r²SCAN+rVV10 gives a lone Rh adatom at a square-microfaceted A step on Ag(111) (remark: this method missed its lab check on metal adatoms; the adatom is metastable, as it's lower once it enters or rearranges the surface) a step-foot adsorption energy, E$_{ads}$ = E(slab+atom) − E(slab) − E(atom) of -3.824 eV.